With r2SCAN meta-GGA, we obtain for HfZrSi2S2 (space group Imma) a largest normal-mode wavenumber at the simulation cell's Brillouin-zone center of 408.5 1/cm and a ΔE$_{mix}$ vs. P4/nmm ZrSiS and P4/nmm HfSiS of 0.864 meV per atom.